Simulation summary

Formula, Space group, Case, Functional, Result
Zr2As3NS12, "Pm, no. 6", -, PET-MAD-S 1.6 (machine-learned potential), isotropic shear modulus μ (Hill approximation) 10.54 GPa; aggregate Young's modulus Y (VRH) 27.16 GPa; ν_H 0.288; polycrystalline longitudinal sound velocity 3.464 km/s; shear sound speed (polycrystalline) 1.889 km/s; θ_D from the mean sound velocity 214.0 K
vacancy-ordered double perovskite Rb2SeBr6, -, -, MACE-MPA-0 (machine-learned potential), bulk modulus 11 GPa
Hf2SnGeO8, Immm, -2.4% uniaxial strain along [100], HSE06@PBE, calculated smallest direct gap 3.966 eV
Au3Pd2Cu2Al2, "P3m1, no. 156", -, SevenNet-0 (machine-learned potential), volume per atom 15.3 Å^3/atom